First-principles data

CF₄ adsorbed on silicon (100)-(2×1) terminated with one H per dimer atom, coverage 0.85 per nm², intact
functional: r2SCAN+rVV10
min. nonbonded d(F···Si), F in adsorbate, Si in surface: 3.54 Å
largest C-F bond length change upon adsorption: 0.004 Å